Computed values

At the rev-vdW-DF2 level, the band of the Si-O stretch of OH bonded to Si (mixed with the motion of the slab's own bonds; 2 modes per cell) at the reacting site before the step O-HfCl3* + tBuOH → O-HfCl2(OtBu)* + HCl (earlier: HfCl4 binds at O-H and loses Cl as HCl) on α-cristobalite SiO2(101) surface with 4.9 single silanol groups per nm² (1.6 nm² surface cell) (remark: not checked against measurements) shows an integrated IR absorption intensity per cell, polarised along the surface normal of 2.4 km/mol.
At the rev-vdW-DF2 level, the band of the bend of SiH bonded to three Si (2 modes per cell) at the reacting site before the step Si-H* + SiPh(OMe)3 → Si-SiPh(OMe)2* + MeOH on (2×1)-reconstructed Si(100) surface with each dimer atom capped by a single H (1.2 nm² surface cell) (remark: not checked against measurements) shows an integrated IR absorption intensity per cell, polarised along the surface normal of 0.2 km/mol.
At the GGA-PBEsol level, the band of the symmetric N-H stretch of weakly hydrogen-bonded NH2 bonded to Hf and Si (2 modes per cell) at the reacting site after the step N-H* + N-Hf(NH2)3* → (N)2Hf(NH2)2* + NH3 (earlier: HfCl4 binds at N-H and loses Cl as HCl, then NH3 replaces the grafted group's Cl with NH2, releasing HCl (three times)) on β-Si3N4(0001) surface terminated with 6.0 NH2 and 6.0 NH per nm² (1.5 nm² surface cell) (remark: not checked against measurements; the product may have lower forms) shows an integrated IR absorption intensity per cell, polarised along the surface normal of 9.5 km/mol.